First-principles data

formula  symmetry  case  functional  remark  result
AlB4N5  R3m  -  PET-OMat-S+D3(BJ) (machine-learned potential)  -  c$_{44}$ 205.7 GPa; ν (Hill average) 0.180; empirically estimated Vickers hardness 39.09 GPa; aggregate compressional wave velocity V$_{P}$ 13.84 km/s; isotropic aggregate V$_{S}$ 8.651 km/s; elastic Debye temperature θ$_{D}$ 1503 K
Ba$_{2}$TiTaO$_{6}$  Fm$\bar{3}$m  -  r²SCAN  -  ν (Hill average) 0.251; aggregate compressional wave velocity V$_{P}$ 6.569 km/s; isotropic aggregate V$_{S}$ 3.788 km/s; elastic Debye temperature θ$_{D}$ 528.2 K
ε1-Cu$_{3}$Ge  -  under biaxial strain of +3% in the (010) plane  HSE06  -  calculated electronic band gap 0.00 eV
K2MgBrClI2  Immm  -  r²SCAN+D4  -  directionally averaged hole effective mass (harmonic mean) 1.147 mₑ
NaBaNb$_{2}$O$_{6}$  P4/mmm  -  BEEF-vdW  -  average volume per atom 13.4 Å³/atom
ordered In$_{0.375}$Ga$_{0.625}$Se$_{0.625}$S$_{0.375}$  P3m1  under 1 GPa  HSE06+D3(BJ)  without LO-TO splitting  highest-frequency Γ mode without LO–TO splitting 336 cm^-1
Mg2C3  Pnnm  -  PBEsol  -  average volume per atom 12.5 Å³/atom
BaZn$_{2}$SiSn  I4mm  -  r²SCAN+SOC  -  average volume per atom 23.1 Å³/atom
O1-NiO$_{2}$  -  -  PBEsol+DMFT  -  maximum long-time d-shell magnetic moment in the paramagnetic phase 0.043 μ_B; largest instantaneous d-electron local moment 1.192 μ_B
Lu$_{3}$ScSe$_{3}$O$_{4}$  Amm2  -  PBEsol  doubtful: the k-mesh, or the interpolation on it, may be too coarse  directionally averaged hole effective mass (harmonic mean) 0.094 mₑ
Ga$_{3}$B$_{2}$Bi$_{5}$  I$\bar{4}$m2  -  PET-OMAD-S (machine-learned potential)  -  c$_{44}$ 28.38 GPa; ν (Hill average) 0.312; aggregate compressional wave velocity V$_{P}$ 3.207 km/s; isotropic aggregate V$_{S}$ 1.678 km/s; elastic Debye temperature θ$_{D}$ 186.7 K
ZrCoZnIn  F-43m  -  HSE06  doubtful: it includes the strain energy of another functional's geometry  formation enthalpy -0.07 eV per atom
Zr$_{2}$TaCN  C2  in the Zr$_{2}$VCN lattice  PBEsol  -  ρ(300 K) 33.5 μΩ·cm
half-Heusler MgCuSb  -  -  PET-OMAD-S (machine-learned potential)  -  bulk modulus K 68 GPa
MgSnBi2  I-42d  -  PET-OMat-S (machine-learned potential)  -  bulk modulus K 30 GPa
B$_{3}$N$_{2}$P  I$\bar{4}$m2  -  vdW-DF3-opt1  -  formation enthalpy -0.66 eV per atom
O  Cmcm  under 3 GPa  vdW-DF-cx  -  frequency of the lowest Γ-point optical mode (negative values denote imaginary frequencies) 136.7 cm^-1
ordered Ba$_{0.75}$Ca$_{0.25}$Se  P4/mmm  -  LDA (VWN)  -  calculated electronic band gap 1.78 eV
Sb$_{2}$GaP$_{3}$  R3  -  OFR2  -  formation enthalpy 0.17 eV per atom
La$_{5}$Au  P4/mmm  -  r²SCAN  -  average volume per atom 33.3 Å³/atom
CuC$_{4}$N$_{2}$H$_{4}$Cl$_{2}$  C2/m  under 1.5 GPa  HSE06+D3(BJ)  -  calculated electronic band gap 2.81 eV
ordered In$_{0.25}$Ga$_{0.75}$P  R3m  -  LDA  -  calculated electronic band gap 0.95 eV
ordered Mg$_{0.2}$Hg$_{0.6}$Zn$_{0.2}$Te  R3m  uniaxial strain ∥ [11$\bar{2}$0]: -2.4%  PBEsol  -  average volume per atom 32.7 Å³/atom
Ba2RhTaO6  Fm-3m  -  PET-OMAD-S (machine-learned potential)  without LO-TO splitting  highest-frequency Γ mode without LO–TO splitting 784 cm^-1